| crystal | symmetry | case | functional | remark | principal ¹¹⁵In hyperfine value (smallest in size) [MHz] | principal ¹¹⁵In hyperfine value (middle in size) [MHz] | principal ¹¹⁵In hyperfine value (largest in size) [MHz] |
|---|---|---|---|---|---|---|---|
| bixbyite In2O3 | #206 | Zr(In)–v(In), charge -1, spin 1/2, on the In site with 6 O at a mean 2.18 Å and the In site with 6 O at a mean 2.19 Å, about C1 symmetry, nucleus: In with 6 O at 2.14 to 2.20 Å, 4.51 Å from the atom with the most spin | HSE06 hybrid DFT | this charge is never the stable one; the isotropic part lacks core polarization | -19.5 | -22.7 | -22.9 |